Simulation summary

We ran r²SCAN+rVV10 on the band of the O-H stretch of hydrogen-bonded OH bonded to Si (the highest in wavenumber of 3 such; one mode per cell) at the reacting site after the step O-H* + SiMe2(NMe2)2 → O-SiMe(NMe2)2* + CH4 on amorphous SiO2 slab bearing 4.1 OH per square nanometer of surface (slab model with a cell area of 1.5 nm²) (remark: one small patch, and a learned potential made the glass; the product may have lower forms) and found that its mean bond length ⟨r⟩ of the stretching bonds is 0.980 Å, its Cartesian interatomic force constant along the bond is 40.6 eV/Å² and its H-bond contact distance between H and O is 1.80 Å.
We ran r²SCAN+rVV10 on the band of the Al-N stretch of NH bonded to Al and Hf (mixed with the motion of the slab's own bonds; one mode per cell) at the reacting site after the step N-H* + Hf(NMe2)4 → N-Hf(NMe2)3* + HNMe2 on AlN(10-10), with one NH2 on each top Al and one H on each top N (0.9 nm² cell) (remark: the product may have lower forms) and found that its mean bond length ⟨r⟩ of the stretching bonds is 1.812 Å.